DFT results

[r²SCAN+U+rVV10] Mn(BF4)2 (C2/m) (remark: elastically unstable): elastic constant (C11) = 53.7 GPa, elastic constant (C12) = 11.5 GPa, elastic constant (C13) = 28.5 GPa, elastic constant (C22) = 26.7 GPa, elastic constant (C23) = 25.5 GPa, elastic constant (C33) = 107 GPa